First-principles data

Calculations on CrB-type ScSi (No. 63) with r2SCANh yield an energy of formation of -0.87 eV/atom.